β-trisilicon tetranitride, P dopant on a N site, 6h N site, charge +1, 1 unpaired electron, no free-carrier scattering, 1e20 defects/cm³, averaged over directions by PBEsol (partly with r²SCAN force constants) + T-matrix and Boltzmann transport (remark: the same calculation in r2SCAN missed its lab check on dopants that give free carriers; the defect's scattering is probably a little low; leaves out scattering by the defect's spin or reorientation; this method makes the pure crystal's conductivity far too high; rough, as an atom is too loosely held to be harmonic) => added thermal resistivity at 300 K 9.7 m K/kW